Q: What does r2SCAN+SOC give for rhodium replacing titanium (Rh_Ti) in LT-PtTiGe (site fraction 1/8) (remark: doubtful: the moment doesn't fit the electron count, so bands are partly filled on this k-mesh)?
A: The net spin magnetisation per cell is 0.742 μB, the maximum local spin moment is 0.426 μB and the highest atom-resolved orbital moment mL in absolute value is 0.198 μB.

Q: What does r2SCAN+rVV10 give for boron replacing germanium (B_Ge) in melilite-type MgBa₂Ge₂O₇ (site fraction 1/4)?
A: The net spin magnetisation per cell is 1 μB and the maximum local spin moment is 0.523 μB.

Task: estimate the r2SCAN+D3(BJ)-ATM result for neutral copper in an interstitial position (Cuᵢ) in RuCa₃O₆ (#148) (cell size N_atoms = 40).
Answer: net spin magnetisation per cell 9 μB and maximum local spin moment 1.570 μB

Task: estimate the BEEF-vdW result for silicon replacing aluminum (Si_Al) in AlCuNi₂ (#166) (doped with 25% silicon) (remark: doubtful: the run may have ended in a false, metastable or unconverged electronic or spin state).
Answer: net spin magnetisation per cell 0.013 μB and maximum local spin moment 0.283 μB